DFT results

Calculations on Li2SiAs2 (Pna21) with r2SCAN yield an E_f of -0.52 eV atom⁻¹.